Simulation summary

According to r2SCAN, Pt2InSn (space group P-6m2) has an electric field gradient V_zz at In of 8.44 ×10²¹ V/m², an electric field gradient asymmetry η at the indium nucleus of 0.00, an unsigned quadrupole coupling constant (QCC) of In of 158 MHz, a highest-frequency In NQR line of 26.3 MHz, an electric field gradient V_zz at Sn of 6.39 ×10²¹ V/m² and an electric field gradient asymmetry η at the tin nucleus of 0.00.